Calculated properties

BaC6 (P6_3/mmc) was studied in DFT (r2SCAN), where its absorption of a small sphere in water (400 to 700 nm) equals 54 μm²/μm³ and its absorption of a small sphere in water (700 to 1350 nm) equals 12 μm²/μm³.